Simulation summary

We ran LDA on LaMnCoGe (space group R3m) and found that its magnetic moment is 0.63 μB/atom.
When an isolated sheet of Bi2Sb4Se9 is calculated with optB88-vdW, the ΔH_f is -0.22 eV atom⁻¹.